DFT results

Calculations on the initial uptake of tetrakis(dimethylamido)hafnium after the inhibitor 1,2,4-triazole (100 Pa; a full layer wherever it stays) on bare W(110) versus amorphous HfO2 with 6.7 OH per nm² (precursor at 10 Pa) with transition-state theory on optB88-vdW//r2SCAN+rVV10 (no better than guessing on published processes) (remark: r2SCAN+rVV10 missed its lab check on sticking probabilities; first steps on ideal surfaces, not a film's selectivity; one patch of a glass that a learned potential made; this approach missed its lab check on selectivity; uptake on W(110) may be too high) yield a log10(R_W(110)/R_HfO<sub>2</sub>) for uptake at 150 °C of 0.2.